Crystal; Symmetry; System; Functional; Remark; f_res,min from the phonon scattering phase shifts, sharp or broad resonance [THz]
bixbyite indium(III) oxide; -; Y_In defect, indium site of C2 point symmetry, defect with charge +2 e; PBEsol (partly with r2SCAN force constants) + T-matrix; "not checked against measurements; the defect's scattering is probably a little low; a charged defect's resonance can depend on the cell's size"; 4.6
α-aluminum oxide; R-3c; Rh_Al defect, neutral charge state; HSE06 (partly with r2SCAN force constants) + T-matrix; not checked against measurements; 8.9
4H-silicon carbide; P63mc; carbon vacancies, 4H, C(k) site, q = +2; HSE06 (partly with r2SCAN force constants) + T-matrix; "not checked against measurements; the defect's scattering is probably a little low; a charged defect's resonance can depend on the cell's size; from a small supercell, whose images affect the defect strongly; a lower structure may have been missed; this charge state may not be the stable one"; 4.7
wurtzite aluminum nitride; P63mc; C_i defect, charge state -2; HSE06 (partly with r2SCAN force constants) + T-matrix; "not checked against measurements; the defect's scattering is probably a little low; a charged defect's resonance can depend on the cell's size; from a small supercell, whose images affect the defect strongly"; 5.7
carbon; Fd-3m; W_C defect, q = +2, W displaced from the lattice site after relaxation; PBEsol (partly with r2SCAN force constants) + T-matrix; "not checked against measurements; from a small supercell, whose images affect the defect strongly"; 5.3
IGZO; R3m; boron-on-zinc substitution, ordered model, charge +1; HSE06 (partly with r2SCAN force constants) + T-matrix; "not checked against measurements; the defect's scattering is probably a little low; a charged defect's resonance can depend on the cell's size; the real, disordered material conducts heat much less well"; 2.2
beta-silicon nitride; -; P_Si defect, relaxed off-site P, interstitial–vacancy-like configuration, defect charge -3; r2SCAN + T-matrix; "not checked against measurements; the defect's scattering is probably a little low; a charged defect's resonance can depend on the cell's size; this method makes the pure crystal's conductivity far too high"; 4.8
hexagonal gallium(III) nitride; -; F_N defect, charge state +2; HSE06 (partly with r2SCAN force constants) + T-matrix; "not checked against measurements; the defect's scattering is probably a little low; a charged defect's resonance can depend on the cell's size"; 3.1